DFT results

| Compound | Case | Method | ΔE vs. the undeformed cell [meV atom⁻¹] | τ [GPa] |
|---|---|---|---|---|
| NiAs-type molybdenum mononitride | +2.25% shear strain between [11-20] and [0001] | PET-OMat-S (machine-learned potential) | 4.559 | 6.293 |